* Ba<sub>2</sub>LaO<sub>6</sub>Sb in C2/m, at 6 GPa: HSE06@PBE theoretical E<sub>gap</sub> 6.2 eV